DFT results

At the r2SCAN meta-GGA level, Ru at the Σ5 (001) twist grain boundary in fcc Cu (substituting on the most open Cu site, one solute atom per 0.64 nm²) (remark: this method missed its lab check) shows a solute segregation energy, referenced to a substitutional site in bulk Cu (negative values favour segregation) of -0.08 eV.